Simulation summary

With DFT (r2SCAN), we obtain for an O atom (bonded to 1 In, 1 Ga and 1 Zn; 2.89 Å from the defect) at interstitial H (charge +1; as a hydroxyl; nearest metals Zn at 2.4 Å, Zn at 2.4 Å, In at 2.5 Å, Ga at 2.6 Å and Ga at 2.9 Å) in InGaZnO4 (amorphous, quench rate = 3 K/ps) (remark: not checked against measurements; a learned potential made the glass; includes a lasting rearrangement of the glass; without the cell's charged background, about 0.2 eV higher per unit of positive charge; with the core hole its sign may differ) an O 1s binding energy shift in the initial-state approximation, relative to the O mean in the pristine film of -0.38 eV and an initial-state oxygen 1s core-electron binding energy minus that of the same atom without the defect of -0.01 eV.